When the (10-11) surface of AlB2-type ZrB2 (P6/mmm) is calculated with r2SCAN (remark: on (10−11), O next to Zr, H to B and Zr), the r2SCAN H2O* dissociation barrier is 0.36 eV, the dissociative chemisorption energy of H2O with fragments on neighbouring sites at the r²SCAN level is -1.92 eV and the energy of the H2O dissociation transition state with the r2SCAN functional is -0.487 eV.

We ran r2SCAN on CeIn2Bi(111) surface (P4/mmm) (remark: on (111), O next to Ce, H to Ce and In) and found that its r2SCAN H2O* dissociation barrier is 0.81 eV, its dissociative chemisorption energy of H2O with fragments on neighbouring sites at the r²SCAN level is -1.02 eV and its energy of the H2O dissociation transition state with the r2SCAN functional is -0.057 eV.